Calculated properties

| crystal | case | method | remark | Rice-Wang embrittlement energy per solute atom, signed negative for embrittlers and positive for cohesion enhancers, solute ending up on the Ru fracture surface [eV] |
|---|---|---|---|---|
| Cu segregated to the coincidence interface between Ru(0001) and Si-terminated 3C-SiC(111) | one solute atom per 0.76 nm², matched at 4:3 surface cells, rotated by 30°, SiC strained by 1.4% and 1.4% | RPBE | the same calculation in r2SCAN missed its lab check; an idealized interface, with no sites tried inside the SiC | -0.24 |